r2SCAN predicts that the (111) facet of disodium telluride (Na₂Te) (space group Fm-3m, cubic) (film 8.2 angstroms in thickness) has an E_vac − E_CBM of 1.43 eV.

LDA predicts that SC16 gallium monoarsenide(001) (film 3.5 angstroms in thickness) has an E_vac − E_CBM of 3.89 eV. In experiments on GaAs (F-43m), the electron affinity is 4.07 eV (p-type).

PBE predicts that ZrSiC₂(10-10) (space group P6₃mc, hexagonal) (film 8.5 angstroms in thickness) has an E_vac − E_CBM of 2.95 eV.

HSE06@PBE gives the (11-20) facet of lanthanum yttriate (LaYO₃) (space group P3m1, trigonal) (film 5.7 angstroms in thickness) an E_vac − E_CBM of 1.14 eV.

PBE gives the (11-20) facet of scandium orthoaluminate (ScAlO₃) (space group R3c, rhombohedral) (film 7.7 angstroms in thickness) an E_vac − E_CBM of 2.85 eV.

PBEsol predicts that the (010) surface of Nb2O5 (space group Pmmn) (19.3 Å film) has an E_vac − E_CBM of 4.61 eV. Measurements on Nb2O5 (phase not stated) find an electron affinity of 4.33 eV.

PBE predicts that ordered Ge₀.₂₅Si₀.₇₅(100) (space group Fmm2, orthorhombic) (11.7 Å layer with hydrogen surface passivation) has an E_vac − E_CBM of 3.73 eV.

MS2 gives the Al_Hg defect in a sheet of mercury(II) sulfate (HgSO₄) (substitution level 1/4) (remark: doubtful) an E_vac − E_CBM of 5.92 eV.

B3LYP predicts that alpha-cristobalite-like carbon dioxide(001) (film 4.2 angstroms in thickness) has an E_vac − E_CBM of 3.02 eV.

rSCAN gives hexagonal-diamond germanium(0001) (space group P6₃/mmc, hexagonal) (13.4 Å layer with hydrogen surface passivation) an E_vac − E_CBM of 4.28 eV.

MS2 predicts that a sheet of hexagonal GaTe (space group P63/mmc) (2 layers) has an E_vac − E_CBM of 4.08 eV.

PBEsol gives the (010) facet of carborundum (SiC) (space group Cm, monoclinic) (film 5.8 angstroms in thickness) an E_vac − E_CBM of 4.70 eV. Measurements on SiC (4H, P63mc) find an electron affinity of 3.1 eV.

LDA predicts that a sheet of SnPbSSe has an E_vac − E_CBM of 3.48 eV.

LDA predicts that an isolated sheet of MoSeTe (space group P6₃mc, hexagonal) (2 layers thick) (remark: doubtful) has an E_vac − E_CBM of 5.02 eV.

B3LYP gives the (11-20) surface of In3P2As (space group P3m1) (6.4 Å film) an E_vac − E_CBM of 3.97 eV.

vdW-DF-cx gives a sheet of MoO3-II (space group P21/m) (1 layer) an E_vac − E_CBM of 6.74 eV. Measurements on MoO3 (Pnma) find an electron affinity of 6.4 eV.